DFT results

r²SCAN+rVV10 run on HgCu2SiTe3S (Cm, no. 8) finished: G-modulus = 24 GPa, modulus of elasticity in tension = 64 GPa
DFT (r2SCAN) run on Hg12Mg (Im-3, no. 204) finished: volume = 24.9 Å³ per atom
DFT (r2SCAN) run on MoTiMgSe4 (Cm, no. 8) finished: volume = 20.1 Å³ per atom
Kwant, on bands from HSE06 with spin-orbit coupling run on LiSi2P3 (Cmc21), plane: (0 0 1), donors: 10, acceptors: 10, bias: 0.3, permittivity: 2.9 (remark: for an indirect gap, without phonons, with a chosen permittivity of 2.9) finished: reverse tunneling current at VR = 0.3 V = 3.5 log₁₀ of A/cm², zero-bias specific tunnel resistance = 2.8 log₁₀ of Ω cm², peak tunnelling current density under forward bias = -5.51 log₁₀ of A/cm²
r²SCAN+rVV10 run on SnBeAg2S4 (I-42m, no. 121) (remark: without LO-TO splitting) finished: highest optical phonon frequency at Γ = 553 cm⁻¹
r²SCAN+rVV10 run on Ni4Sb3Te5 (R3, no. 146) finished: density ρ = 8.10 g/cc, energy above the convex hull of competing phases = 51 meV/atom, cohesive energy = 3.56 eV per atom, density of states at the Fermi energy = 0.51 per eV per atom
r²SCAN+rVV10 run on CaRbAs (P6_3/mmc, no. 194) finished: G-modulus = 23 GPa, modulus of elasticity in tension = 57 GPa
DFT (r2SCAN) run on BiSn2Ga (114) surface (I-42d, no. 122) finished: specific surface energy = 0.53 J/m2
Boltzmann equation in PET-OMat, on a structure that the potential relaxed and DFT didn't run on Rh2MgGe2O8 (Imm2, no. 44), temperature: 300, grain: 20 finished: coherence fraction κC/κL at 300 K (MLIP, BTE) = 1.09 %, relative weight of the four-phonon channel in the scattering of phonons that carry heat, from MLIP-based Boltzmann transport at 300 K = 2.3 %, thermal-conductivity-weighted median phonon mean free path at 300 K from the BTE with a machine-learning interatomic potential = 149.7 nm, aa component of the lattice thermal conductivity tensor at 300 K (phonon Boltzmann equation, ML interatomic potential) = 24.56 W m⁻¹ K⁻¹, MLIP-based phonon thermal conductivity in the b direction at 300 K from Boltzmann transport theory = 20.93 W m⁻¹ K⁻¹, lattice contribution to the c-axis thermal conductivity at 300 K from Boltzmann transport theory with a machine learning potential (MLP) = 23.40 W m⁻¹ K⁻¹
r²SCAN+rVV10 run on Hf2Ba3O7 (I4/mmm, no. 139) finished: G-modulus = 76 GPa, modulus of elasticity in tension = 193 GPa
ensemble Monte Carlo (on r²SCAN's valleys corrected by HSE06) run on InMg2CuS4 (I-42m, no. 121) finished: electron drift velocity reduction from E_peak to 2E_peak (T = 600 K) = 26 %, maximum of the electron velocity–field curve at 600 K = 1.156 10⁷ cm/s, field required for 90% of maximum electron velocity at 600 K = 78 kV/cm, electron mobility parallel to the electric field at 600 K (Monte Carlo) = 160 cm²/(V s), electron peak-velocity field at 600 K = 110 kV/cm, average energy per electron at 600 K in an electric field of 100 kV/cm = 0.263 eV
r²SCAN+rVV10 run on La2Te (I4/mmm, no. 139) finished: width of the photon-energy interval showing hyperbolic behaviour = 0.00 eV, chroma C* = 19, CIELAB lightness = 79, a* = -3, b* (yellowness/blueness) = 18.9, lowest of the three principal plasma energies = 2.14 eV
DFT (r2SCAN) run on Ga2FeZr6 (11-21) surface (P-62m, no. 189) finished: specific surface energy = 1.73 J/m2
the Boltzmann equation for a metal (on r²SCAN's electron-phonon coupling, with PBEsol's spin-orbit correction) run on TiHfCN (R3m, no. 160) finished: r2SCAN electron mean free path at 300 K, including any spin-orbit correction = 7.0 nm, phonon contribution to the electrical resistivity at 300 K = 14.52 μΩ cm, r2SCAN resistivity of a square wire of width 8 nm at 300 K, including any spin-orbit correction = 28.1 μΩ cm, τ_Drude (300 K, r2SCAN, SOC-corrected where applicable) = 8.9 fs, resistivity along the most resistive direction divided by that along the least resistive (r²SCAN, any spin-orbit correction included) = 1.05, r2SCAN electron-phonon resistivity at 300 K in the lowest-resistivity direction, including any SOC correction = 14.07 μΩ cm
DFT (r2SCAN) run on NiTeO4 (P2/c), (10-1) surface finished: specific surface energy = 1.19 J/m2
G0W0@r²SCAN, before the exciton run on P2Te2O9 (Cc, no. 9) finished: calculated G0W0 band gap without excitonic effects = 6.03 eV